tetragonal spinel CoMn2O4 / r2SCAN meta-GGA / calculated band gap 0.00 eV
Rb4HfO4 (P2_1/c, No. 14) / r2SCAN meta-GGA / lattice thermal conductivity along a at 300 K by the Boltzmann equation in r2SCAN 0.71 W/(m K) / lattice thermal conductivity along b at 300 K by the Boltzmann equation in r2SCAN 0.72 W/(m K) / lattice thermal conductivity along c at 300 K by the Boltzmann equation in r2SCAN 0.83 W/(m K) / free path beyond which half of the heat is carried at 300 K by the Boltzmann equation in r2SCAN 9.9 nm / mean lattice thermal conductivity with one isotope of each element at 300 K by the Boltzmann equation in r2SCAN 0.76 W/(m K) / share of the heat-carrying phonons' scattering that is by four-phonon collisions at 300 K by the Boltzmann equation in r2SCAN 13.6 %
Cu2HgSiTe2Se2 (C2, No. 5) / HSE06 hybrid DFT / lattice thermal conductivity along a at 300 K by the Boltzmann equation in HSE06 1.51 W/(m K) / lattice thermal conductivity along b at 300 K by the Boltzmann equation in HSE06 1.78 W/(m K) / lattice thermal conductivity along c at 300 K by the Boltzmann equation in HSE06 1.71 W/(m K) / free path beyond which half of the heat is carried at 300 K by the Boltzmann equation in HSE06 76.3 nm / mean lattice thermal conductivity with one isotope of each element at 300 K by the Boltzmann equation in HSE06 1.63 W/(m K) / share of the heat-carrying phonons' scattering that is by four-phonon collisions at 300 K by the Boltzmann equation in HSE06 18.9 %
HfSiS (P4/nmm) / the Boltzmann equation for a metal (r2SCAN, scaled by Ziman's formula, with PBEsol's spin-orbit correction) / phonon-limited resistivity at 77 K by Ziman's formula in r2SCAN, with any correction for spin-orbit coupling 1.99 μΩ cm